DFT results

r2SCAN with independent particles and r2SCANh's gap, at 546 nm run on Na2Ti3O7 (space group P21/m), gap: own, wavelength: 546, thickness: 500 finished: refractive index n at 546 nm (below the direct band gap) = 2.12, birefringence at 546 nm (if below the direct band gap) = 0.076